DFT results

Within DFT-r2SCAN, a Zn atom (with a share of the trapped electrons; neighbours O at 1.99, 1.99 and 2.19 Å; nearest metal In at 2.55 Å; 1.61 Å from the defect) at an O vacancy holding one H (charge -1; as H on metal; the missing O was bonded to 3 In and 1 Zn; nearest metals Zn at 1.6 Å, In at 1.9 Å, In at 2.4 Å, In at 2.4 Å and Ga at 3.5 Å) in amorphous InGaZnO4 (remark: such values missed their lab check; a learned potential made the glass; metals trap two of the electrons, and in HSE06 such forms are almost never as stable as charge +1) is found to have a quadrupole coupling C_Q of ⁶⁷Zn of 27.2 MHz and a field-gradient asymmetry η of 0.38.